DFT results

Within r2SCAN with HSE06 band edges, Mg on Al's site in CaAl4S7 (space group Pmn21) (site 4b at 0.25 0.84 0.73, in the growth that favours it most) is found to have a formation energy ΔE_f with the Fermi level at the center of the bandgap of 0.55 eV.
Within r²SCAN, Zn(Al)–Cu(i) in α-aluminum oxide (space group #167) (remark: Zn_Al–Cu_i(+2) can rearrange into a lower defect; Zn_Al–Cu_i can rearrange into a lower defect) is found to have an E_bind (Zn(Al)× + Cu(i)•• → (Zn(Al)-Cu(i))••, positive means attraction) of 1.34 eV.
The (01-11) surface of Ir3Si2 (space group P-3m1) (ending in Si over 3 Ir) was studied in r²SCAN, where its out-of-plane displacement of outer silicon atoms (positive away from the slab centre) equals -0.20 Å.
Within r2SCAN with HSE06 band edges, a Cl(O) center in magnesium orthovanadate (Mg3V2O8) (space group #166) (site multiplicity 18, Wyckoff letter h, frac. coords 0.15 0.85 0.58) is found to have a donor level (+/0) above E_v of 2.87 eV and a donor level (+/0) below E_c of 2.11 eV.
Within HSE06, Hf on Al's site next to a vacancy of La in rhombohedral LaAlO3 (space group R-3c) (remark: the host may rearrange around Hf_Al–v_La(0)) is found to have an E_bind (Hf(Al)• + V(La)′ → (Hf(Al)-V(La))×, positive means attraction) of 0.68 eV.
Within r2SCAN with HSE06 band edges, an O(i) center in Hf2ON2 (space group #1) (in the growth limit that most favours this defect) (remark: further charges may be stable) is found to have a formation energy ΔE_f with the Fermi level at the center of the bandgap of 2.31 eV.
C(O)–Mg(In) in cubic indium(III) oxide was studied in r²SCAN (remark: C_O–Mg_In(+3) has rearranged away from the named sites; the host may rearrange around C_O(+4)), where its E_bind (C(O)•••• + Mg(In)′ → (C(O)-Mg(In))•••, positive means attraction) equals 2.25 eV.
In(Zn)–H(i) in wurtzite zinc(II) oxide (space group #186) was studied in HSE06, where its transition level (2+/0) above E_v equals 2.46 eV and its transition level (2+/0) below E_c equals 0.07 eV.